First-principles data

formula	space group	functional	result
InPuO6H2	P-1, No. 2	r2SCAN meta-GGA	hole effective mass mh* at 7° to the [01−1] axis 1.7 mₑ; hole effective mass at 14° from the a axis 4.3 mₑ; hole effective mass mh* at 17° to the [011] axis 5.0 mₑ
NpPb3Na2S6	C2/m, No. 12	r2SCAN+rVV10 shifted to the HSE06 gap	computed absorption onset relative to the band gap 0.21 eV; lowest photon energy with direct absorption coefficient α_dir ≥ 10 μm⁻¹ 3.12 eV; direct contribution to the absorption coefficient at 589 nm 0.00 per μm; maximum theoretical PV efficiency for a 0.5-micrometer-thick absorber (direct absorption only) 14.7 %
Zr2Co3Al	P63/mmc	r2SCAN meta-GGA	average net Bader charge per Zr atom 1.35 e; average net Bader charge per Co atom -1.31 e; average net Bader charge per Al atom 1.23 e
ScBi	P63/mmc	r2SCAN+rVV10	magnitude of the Bi quadrupole coupling constant 3.91 MHz; highest-frequency Bi NQR line 0.651 MHz
AlZrRu2	Fm-3m, No. 225	r2SCAN meta-GGA	Fermi-level density of states 0.82 per eV per atom
TaPaIn2O8	Cmmm, No. 65	r2SCAN meta-GGA	a-axis hole mass mh,a 0.49 mₑ; hole effective mass along c 2.4 mₑ; m*h,b 7.5 mₑ
AgZr2Sc	Cm, No. 8	r2SCAN meta-GGA	absorptive part of the interband relative permittivity at 3 eV 13; absorptive part of the interband relative permittivity at 5 eV 5.4
Au3Ba5	P6_3/mcm, No. 193	r2SCAN meta-GGA	Fermi-level density of states 0.78 per eV per atom